Simulation summary

substrate-free Hf₀.₅Zr₀.₅O₂ film 6 cation layers thick, cut parallel to the (101) plane of the tetragonal P42/nmc crystal, Miller indices for a 3.6 × 3.6 × 5.2 Å cell, alternating Hf and Zr planes, unpassivated, 2 Lu_Hf + 1 V_O per 45 Å² cell, dopants in the surface cation layer; LDA on r2SCAN+rVV10 geometries (remark: the same calculation in r2SCAN+rVV10 missed its lab check; the doped film is only metastable; the doped film is only metastable with the dopants in the middle; includes a rearrangement of a face with the dopants in the middle); Lu segregation energy from the middle of the slab, negative values favourable -0.391 eV per Lu